Simulation summary

When LiPtBi2 (P-3m1) is calculated with r2SCAN meta-GGA, the net magnetization is 0.00 μB per atom.
When hexagonal LuO3H3 is calculated with r2SCAN meta-GGA, the net magnetization is 0.00 μB per atom.
We ran r2SCAN meta-GGA on monoclinic MoHg2O4 (P2/c) and found that its net magnetization is 0.00 μB per atom.
We ran r2SCAN meta-GGA on tetragonal Pt5CaP (P4/mmm) and found that its net magnetization is 0.00 μB per atom.
We ran r2SCAN meta-GGA on orthorhombic WB2 (Pmmn) and found that its net magnetization is 0.00 μB per atom.
When orthorhombic ReO3 (Cmcm) is calculated with r2SCAN meta-GGA, the net magnetization is 0.00 μB per atom.
We ran DFT (PBEsol) on B4 MgS and found that its net magnetization is 0.00 μB per atom.
When orthorhombic Ba4Li3Ge3As2 (Pmm2) is calculated with r2SCAN meta-GGA, the net magnetization is 0.00 μB per atom.
When orthorhombic Rb2N3Br (Pmc2_1) is calculated with r2SCAN meta-GGA, the net magnetization is 0.00 μB per atom.
When RaRh2Ge2 (I4/mmm) is calculated with r2SCAN meta-GGA, the net magnetization is 0.00 μB per atom.
When BaCu2Sb2 (P4/nmm) is calculated with r2SCAN meta-GGA, the net magnetization is 0.00 μB per atom.
We ran HSE06 hybrid DFT on tetragonal Nb2SrK2O7 (I4/mmm) and found that its net magnetization is 0.00 μB per atom.
We ran r2SCAN meta-GGA on tetragonal Rh2RuCa4H12 (I4/mmm) and found that its net magnetization is 0.00 μB per atom.
When ZrCuSn (F-43m) is calculated with DFT (PBE), the net magnetization is 0.00 μB per atom.
We ran r²SCAN+rVV10 on monoclinic Ag3TeI (Cc) and found that its net magnetization is 0.00 μB per atom.
When tetragonal Ru2VTa5 (I4/mmm) is calculated with r²SCAN+rVV10, the net magnetization is 0.00 μB per atom.
We ran r2SCAN meta-GGA on tetragonal SnPt5Si (P4/mmm) and found that its net magnetization is 0.00 μB per atom.
When tetragonal BiAsO3 (P4_1) is calculated with DFT (PBEsol), the net magnetization is 0.00 μB per atom.
We ran DFT (PBEsol) on monoclinic Er4Pb4SrSe11 (C2/m) (remark: 4f moments left out) and found that its net magnetization is 0.00 μB per atom.
When orthorhombic Pt2PbO4 (Pnma) is calculated with r2SCAN meta-GGA, the net magnetization is 0.00 μB per atom.
When tetragonal Zn2CuNbZr2 (P4/mmm) is calculated with DFT (PBE), the net magnetization is 0.00 μB per atom.
When half-Heusler MgCuSb (F-43m) is calculated with HSE06 hybrid DFT, the net magnetization is 0.00 μB per atom.
When orthorhombic CdBa2O3 (Immm) is calculated with r2SCAN meta-GGA, the net magnetization is 0.00 μB per atom.
When HeAs2Se3 (Pmn21) is calculated with r²SCAN+rVV10, the net magnetization is 0.00 μB per atom.